DFT results

formula & space group & case & method & valence band maximum below the vacuum level [eV] \\
\hline
KBrF6 & R-3m & (11-20) surface, 11.5 Å film & r2SCAN & 8.5 \\